Simulation summary

- Mo(C2H5)Cl3* + H* -> MoCl3* + C2H6* on Mo (110): rev-vdW-DF2 (remark: this method missed its lab check; a bond is so stretched that an adsorbate may be little more than its pieces; further bonds break past the saddle; the top lies below the separated reactants or products) activation barrier from the separately adsorbed reactants 0.98 eV
- conversion of adsorbed AlCl3 and adsorbed ScI3 into adsorbed AlCl3I and adsorbed ScI2 on Al/Sc-terminated Al3Sc(111): optB88-vdW//rev-vdW-DF2 (remark: the same calculation in rev-vdW-DF2 missed its lab check; only an estimate, as no saddle converged; further bonds break past the saddle; the top lies below the separated reactants or products) activation barrier from the separately adsorbed reactants 0.95 eV
- reaction of adsorbed cyclo[C(C(C)(CH3))CCC(CH2)CHCH] with adsorbed O to adsorbed cyclo[C(C(C)(CH3))CCC(CH)CHCH] and OH on Ru(0001): r2SCAN+rVV10//rev-vdW-DF2 (remark: the same calculation in rev-vdW-DF2 missed its lab check) activation barrier from the separately adsorbed reactants 1.83 eV
- reaction of adsorbed Al(C2H5)3Cl with adsorbed TiCl3 to give adsorbed Al(C2H5)2Cl and adsorbed Ti(C2H5)Cl3 on Al-terminated γ-TiAl(110): RPBE//rev-vdW-DF2 (remark: may include the slab's own magnetism; the barrier may be too low, as DFT didn't follow the whole path) activation barrier from the separately adsorbed reactants 0.72 eV
- reaction Ir(EtCp)* + O* → Ir(cyclo[C(CHCH3)CHCHCHCH])* + OH* on Ir(111): optB88-vdW//rev-vdW-DF2 (remark: the same calculation in rev-vdW-DF2 missed its lab check) activation barrier from the separately adsorbed reactants 1.23 eV
- the reaction RhCp(CO)2* + O* → RhCp(CO)* + CO2* on Rh(111) precovered with 10.2 O per nm², 1.57 nm² cell: optB88-vdW//rev-vdW-DF2 (remark: the same calculation in rev-vdW-DF2 missed its lab check on clean surfaces' barriers) activation barrier from the separately adsorbed reactants 1.16 eV
- Al(CH3)_ads + H_ads → Al_ads + CH4_ads on the (110) surface of tungsten: optB88-vdW//rev-vdW-DF2 (remark: the same calculation in rev-vdW-DF2 missed its lab check) activation barrier from the separately adsorbed reactants 2.00 eV
- reaction Co(tmeda)Cl2* + Al(N(CH3)2)2* → Co(tmeda)Cl* + Al(N(CH3)2)2Cl* on Al/Co-terminated CoAl(110), tmeda: tetramethylethylenediamine: r2SCAN+rVV10//rev-vdW-DF2 (remark: the same calculation in rev-vdW-DF2 missed its lab check; the energy of spin polarization is rev-vdW-DF2's; close to its periodic image, so may depend on the cell's size; may be too high, as its change with spin is borrowed; only an estimate, as no saddle converged; the slab's lower magnetic state isn't used) activation barrier from the separately adsorbed reactants 0.41 eV
- elementary step AlH3F* + TiF3* → TiHF3* + AlH2F* on Al-terminated Al3Ti(110): optB88-vdW//rev-vdW-DF2 (remark: the same calculation in rev-vdW-DF2 missed its lab check) activation barrier from the separately adsorbed reactants 0.31 eV
- step in which adsorbed Ti(CH3)(NH2)Cl3 and adsorbed H react to give adsorbed Ti(NH2)Cl3 and adsorbed CH4 on N/Ti-terminated TiN(100): r2SCAN+rVV10//rev-vdW-DF2 (remark: the same calculation in rev-vdW-DF2 missed its lab check) activation barrier from the separately adsorbed reactants 1.39 eV
- reaction Rh(acac)* + H* → Rh* + Hacac* on Si-terminated MnP-type RhSi(011) (axes b < a < c), Hacac: acetylacetone (enol), acac: acetylacetonate: optB88-vdW//rev-vdW-DF2 (remark: the same calculation in rev-vdW-DF2 missed its lab check; the saddle is only one stage's, and another may be higher; the barrier may be far too high, as the path may not begin at the reactant's lowest pose; DFT didn't follow the whole path) activation barrier from the separately adsorbed reactants 1.90 eV
- the reaction Ni(tmeda)Cl2* + SiH3* → Ni(tmeda)Cl* + SiH3Cl* on Si-terminated NiSi2(111), tmeda: tetramethylethylenediamine: rev-vdW-DF2 (remark: this method missed its lab check; the path may rise further; only an estimate, as no saddle converged; further bonds break past the saddle) activation barrier from the separately adsorbed reactants 0.94 eV